r2SCAN gives Ba3Y2Ag2O5Te2 [Cmc21] a theoretical direct band gap of 2.20 eV.